Calculated properties

Intact adsorbed AlCl3 on amorphous HfO2 bearing 6.7 fluorine atoms per square nanometer (at a coverage of 0.84/nm²) was studied in r²SCAN on r²SCAN+rVV10 geometries (remark: one small patch, and a learned potential made the glass; the surface is metastable, as it has a lower form), where its shift of the vacuum level by the adsorbate (relative to the adsorbate-free surface) equals 0.06 eV. Within PW6B95-D3(BJ)//ωB97X-D3(BJ), the reactant complex of the gas-phase protolysis Ir(Me-amd)(CO)2 + HI → IrI(CO)2 + HMe-amd (singlet; HMe-amd: N,N'-dimethylacetamidine, Me-amd: N,N'-dimethylacetamidinate) (remark: not checked against measurements) is found to have an enthalpy at 298 K relative to the separated reactants of -43.0 kJ/mol. cation-anion co-doped m-Hf0.5Zr0.5O2 (P21/c), La on 3.12% of cation sites, H on 1.56% of anion sites (fully relaxed, single Zr16Hf15LaO63H SQS) was studied in DFT (r2SCAN) (remark: not checked against measurements), where its shortest edge of the pseudocubic cell equals 5.153 Å, its middle edge of the pseudocubic cell equals 5.216 Å and its longest edge of the pseudocubic cell equals 5.323 Å. Within HSE06-D3(BJ), the band of the Si-O stretch of O bonded to Hf and Si (mixed with the Hf-O stretch of O bonded to Hf and Si; one mode per cell) at the reacting site before the step O-HfBr3* + H2S → O-HfBr2(SH)* + HBr (earlier: HfBr4 binds at O-H and loses Br as HBr) on (101)-oriented alpha-cristobalite SiO2 with 4.9 Q3 Si-OH surface sites per nm² (simulation cell of 1.6 nm²) is found to have a mean length of the stretching bonds of 1.618 Å. Within rev-vdW-DF2, Nb(CH3)3Cl2 adsorbed on Si-terminated NbSi2(10-12) precovered with 13.7 Si per nm² (1.53 nm² cell) (remark: this method missed its lab check on clean surfaces; an adsorbed state may be short-lived; a ligand has nearly left the adsorbed molecule; the layer has a lower arrangement that the search missed) is found to have an adsorption energy (negative if bound) of -0.84 eV and a change in adsorption energy from the clean surface (positive if weaker) of 0.88 eV. Within r²SCAN+rVV10//rev-vdW-DF2, CH3CH2I* → CH3CHI* + H* on acac-precovered Mo(110) (2.3 acac/nm²) (1.75 nm² cell, acac: acetylacetonate) (remark: the same calculation in rev-vdW-DF2 missed its lab check on clean surfaces' barriers; the layer has a lower arrangement that the search missed; the clean surface's value is doubtful; the clean surface's cell may differ in width) is found to have an energy of the transition state less that on the clean surface, both relative to the gas of 1.13 eV. The Li–Li complex (LiZn–LiZn) in InGaZnO4 [P2/m] (cation-ordered cell, M = 1 μB at charge +1, M = 0 μB at charge 0) was studied in HISS (remark: such values missed their lab check), where its vertical emission energy if radiative (electron capture at charge +1) equals 1.59 eV and its vertical photoionization energy (hole release from charge +1) equals 2.46 eV. Within LAK ΔSCF on r²SCAN geometries, an In atom (neighbours O at 2.06, 2.12, 2.16, 2.29 and 2.38 Å; H at 1.87 Å; nearest metal In at 3.23 Å; 1.87 Å from the defect) at an O vacancy holding one H (charge +1; as H on metal; the missing O was bonded to 4 In; nearest metals In at 1.9 Å, In at 2.1 Å, In at 2.4 Å, In at 2.6 Å and In at 3.3 Å) in amorphous In-Zn oxide (In:Zn = 2:1) (remark: not checked against measurements; a learned potential made the glass; without the cell's charged background, about 0.2 eV higher per unit of positive charge) is found to have a core-level In 3d binding-energy shift (relative to its element's mean in the defect-free film) of -0.42 eV. Within r²SCAN with HSE06 band edges, Ni on Al's site in CuAu-ordered GaAlAs2 [P-4m2] (an ordered alloy) (remark: less sure for a partly filled d or f shell; this method missed its lab check) is found to have a transition level above valence band (0/-1) of 0.69 eV and a transition level below conduction band (0/-1) of 1.16 eV. gaseous MoCl5(SMe) (name: pentachloro(methanethiolato)molybdenum) was studied in PBE0-D3(BJ)//ωB97X-D3(BJ) (remark: not checked against measurements), where its vertical electron affinity equals 3.61 eV. a Si dangling bond (backed by two O and one Si) with added S near the interface of SiO2 on Si0.75Ge0.25(110) strained to Si (depth in a-SiO2 = 1.4 Å, relative to interface 1) was studied in hybrid DFT (HSE06) (remark: one site in one model; the passivant also bonds to other atoms; this method missed its lab check), where its isotropic Si-29 hyperfine coupling of the atom with the most spin (charge state 0) equals -174.8 MHz. A Hg dopant on a Si site (HgSi) in beta-Si3N4 (charge 0, spin 1, about Cs symmetry, nucleus: Si with 4 N at 1.71 to 1.73 Å, 1.73 Å from the atom with the most spin) was studied in r²SCAN on HSE06 geometries, where its net spin on the atom (in its Voronoi cell) equals 0.004 electrons.